triclinic MgBeGe₂P₃Sb in P1
functional: DFT (PBEsol)
bulk elastic modulus: 68 GPa

trigonal Ti₃IrCo₂ in P3̄m1
functional: DFT (r2SCAN)
S-wave velocity of the polycrystalline material: 3.176 km s⁻¹
Debye temperature from elastic constants: 438.2 K